Within DFT (r2SCAN), one absorbed water molecule (undissociated or split into a hydroxyl pair) in amorphous InGaZnO4 prepared at a cooling rate of 270 K/ps (remark: a learned potential made the glass; not checked against measurements, and a related check on crystals missed) is found to have a standard deviation over sites beside voids of the energy as two hydroxyls less that as the whole molecule of 0.37 eV.